Simulation summary

Within BEEF-vdW, a neutral P vacancy (next to 1 Al, 2 Ga and 1 P) in GaAlP2 in P21/m (32-atom cell, from the pure elements) (remark: doubtful: it includes the strain energy of another functional's geometry) is found to have a formation energy E_f of 2.29 eV.
Within PBEsol, a neutral Zn vacancy in Pd9AgZn2 in P4/mmm (48-atom cell, from the pure elements) is found to have a formation energy E_f of 2.70 eV.
Within LDA, a neutral tellurium monovacancy (VTe) (site 1 of 3) in ordered PbSe0.375Te0.625 in No. 10 (supercell size: 32 atoms, reference: pure elements) (remark: doubtful: it includes the strain energy of another functional's geometry) is found to have a formation energy E_f of 2.43 eV.
Within PBEsol, a neutral platinum-on-tungsten antisite (PtW) in WPt6In in No. 123 (supercell size: 32 atoms, reference: pure elements) is found to have a formation energy E_f of 0.24 eV.
A neutral P interstitial in Ta2Nb6AsP7 in Amm2 (32-atom cell, from the pure elements) was studied in PET-MAD-S 1.6 (machine-learned potential), where its formation energy E_f equals 2.95 eV.
A neutral silver monovacancy (VAg) in AgCu2Cl4 in No. 111 (supercell size: 28 atoms, reference: pure elements) was studied in vdW-DF (remark: doubtful), where its formation energy E_f equals 1.03 eV.
Neutral interstitial krypton (Kr_{i}) in RbAu3Si in No. 146 (supercell size: 35 atoms, reference: pure elements) was studied in r2SCAN, where its formation energy E_f equals 3.28 eV.
A neutral Zn interstitial in ZnNi2Se4 in I41/amd (28-atom cell, from the pure elements) was studied in r2SCAN+rVV10 (remark: doubtful: a label or description may not fit the structure that was computed), where its formation energy E_f equals 0.09 eV.
A neutral arsenic interstitial (As_{i}) in AgAsO3 in No. 148 (supercell size: 30 atoms, reference: pure elements) was studied in LDA (remark: doubtful: it includes the strain energy of another functional's geometry), where its formation energy E_f equals 2.04 eV.
A neutral oxygen interstitial (O_{i}) in actinium oxide (Ac2O3) in No. 164 (Ac-rich limit, 30-atom supercell) was studied in MACE-MPA-0+D3(BJ) (machine-learned potential), where its formation energy E_f equals 6.00 eV.
Within PBEsol, a neutral niobium monovacancy (VNb) in NbNi5 in No. 216 (Nb-rich limit, 24-atom supercell) is found to have a formation energy E_f of 5.19 eV.
A neutral tungsten monovacancy (VW) in SrW4O12 in No. 229 (supercell size: 34 atoms, reference: pure elements) was studied in PBEsol, where its formation energy E_f equals 12.84 eV.
A neutral nitrogen monovacancy (VN) in Ca3FeN3 in No. 176 (supercell size: 28 atoms, reference: pure elements) was studied in r2SCAN, where its formation energy E_f equals 2.55 eV.
Within LDA, a neutral phosphorus-on-silicon antisite (PSi) in a sheet of silicon phosphide (SiP) (P-rich limit, 64-atom supercell) (remark: doubtful: it includes the strain energy of another functional's geometry) is found to have a formation energy E_f of 1.11 eV.
Within LDA, a neutral indium monovacancy (VIn) (site 2 of 3) in In4Bi3 in No. 148 (In-rich limit, 28-atom supercell) (remark: doubtful: it includes the strain energy of another functional's geometry) is found to have a formation energy E_f of 0.23 eV.
Within r2SCAN+rVV10, a neutral N vacancy (next to 5 Hf and 1 Zr) in Hf3ZrN2 in C2/m (36-atom cell, from the pure elements) (remark: doubtful: it includes the strain energy of another functional's geometry) is found to have a formation energy E_f of 4.26 eV.
Within LDA, a neutral sulfur monovacancy (VS) (site 3 of 10) in Hf2ZrSn2S10 in No. 8 (supercell size: 30 atoms, reference: pure elements) (remark: doubtful: it includes the strain energy of another functional's geometry) is found to have a formation energy E_f of 2.04 eV.
Within mBEEF, a neutral N-on-Li antisite (next to 4 Li, 4 N and 2 V) in Li7VN4 in P42/nmc (48-atom cell, from the pure elements) (remark: doubtful: it includes the strain energy of another functional's geometry) is found to have a formation energy E_f of 3.59 eV.
A neutral arsenic-on-copper antisite (AsCu) in ordered K2CuAs0.5Sb0.5 in No. 38 (supercell size: 32 atoms, reference: pure elements) was studied in r2SCAN, where its formation energy E_f equals 0.08 eV.
Within optB88-vdW, a neutral hafnium monovacancy (VHf) in HfRuRhIn in No. 216 (supercell size: 32 atoms, reference: pure elements) (remark: doubtful: it includes the strain energy of another functional's geometry) is found to have a formation energy E_f of 4.67 eV.
A neutral Cu interstitial in InGa6As7 in R3 (28-atom cell, from the pure elements) was studied in LDA (remark: doubtful: it includes the strain energy of another functional's geometry), where its formation energy E_f equals 1.71 eV.
Within r2SCAN+rVV10+SOC, a neutral magnesium monovacancy (VMg) in MgLaCuZn in No. 216 (supercell size: 32 atoms, reference: pure elements) (remark: doubtful) is found to have a formation energy E_f of 1.84 eV.
Within PBEsol, a neutral chromium-on-titanium antisite (CrTi) (site 3 of 4) in WTi8CrC10 in No. 12 (supercell size: 40 atoms, reference: pure elements) is found to have a formation energy E_f of 2.16 eV.
Within r2SCAN+SOC, a neutral Zr vacancy (site 2 of 3) in Zr5C3N2 in R-3m (40-atom cell, from the pure elements) (remark: doubtful: it includes the strain energy of another functional's geometry) is found to have a formation energy E_f of 5.96 eV.
Within HSE06, neutral interstitial hydrogen (H_{i}) in Mg9InSn2 in No. 123 (supercell size: 24 atoms, reference: pure elements) (remark: doubtful: it includes the strain energy of another functional's geometry) is found to have a formation energy E_f of 0.19 eV.
Within r2SCAN, a neutral platinum-on-zinc antisite (PtZn) in La3Pt2NiZn3 in No. 189 (supercell size: 27 atoms, reference: pure elements) is found to have a formation energy E_f of -0.99 eV.
Within PBEsol, a neutral Co vacancy in Hf2FeIr2CoGa2 in P-4m2 (32-atom cell, from the pure elements) is found to have a formation energy E_f of 0.01 eV.
A neutral boron-on-nitrogen antisite (BN) in CaB2N4H16 in No. 12 (supercell size: 69 atoms, reference: pure elements) was studied in LDA (remark: doubtful: it includes the strain energy of another functional's geometry), where its formation energy E_f equals 0.66 eV.
Within TM, a neutral vanadium-on-tungsten antisite in WTi2VC4 in No. 166 (supercell size: 32 atoms, reference: pure elements) (remark: doubtful: it includes the strain energy of another functional's geometry) is found to have a formation energy E_f of -1.11 eV.
A neutral aluminum-on-ruthenium antisite (AlRu) (site 1 of 2) in Ru3RhAl4 in No. 139 (supercell size: 40 atoms, reference: pure elements) was studied in PET-OMAD-S (machine-learned potential), where its formation energy E_f equals 0.30 eV.
Within r2SCAN+SOC, a neutral palladium monovacancy (VPd) in Ti8Ru3Pd in No. 123 (supercell size: 48 atoms, reference: pure elements) (remark: doubtful: it includes the strain energy of another functional's geometry) is found to have a formation energy E_f of 2.51 eV.
Neutral interstitial carbon (C_{i}) in SrAgSi in No. 194 (supercell size: 24 atoms, reference: pure elements) was studied in PET-OMat-S (machine-learned potential), where its formation energy E_f equals 2.21 eV.